Computed values

We ran DD-r2SCAN on a tungsten-on-hafnium substitution (W_Hf) in monoclinic HfO2 (total magnetic moment 1 μB for q = +1 and 2 μB for q = 0) and found that its mass-weighted displacement ΔQ between charge states +1 and 0 is 1.76 amu^½ Å and its maximum atomic displacement between charge states +1 and 0 is 0.11 Å.
We ran scalar-relativistic r2SCAN on a neutral Te atom interacting with a neutral Os atom in vacuum (lowest-energy state found, zero impact parameter, as a function of c.m. collision energy) (remark: not checked against measurements; lacks spin-orbit coupling, which matters here) and found that its distance of closest approach at 1 eV is 1.932 Å, its distance of closest approach at 3 eV is 1.867 Å, its distance of closest approach at 10 eV is 1.721 Å, its distance of closest approach at 30 eV is 1.523 Å and its distance of closest approach at 100 eV is 1.261 Å.